* Ru self-diffusion along the coincidence interface of Ru(0001) with Ti(0001), 16:13 surface unit cells, twist angle 13.9°, in-plane strain in Ti of 2.2% and 2.2%: RPBE (remark: the same calculation in r2SCAN missed its lab check; an idealized interface; metastable, as the host can rebuild around the defect) diffusion activation energy along [2-1-10], including any defect formation 0.94 eV, diffusion activation energy along [01-10], including any defect formation 0.94 eV, activation energy difference relative to bulk diffusion, along the easiest direction -3.97 eV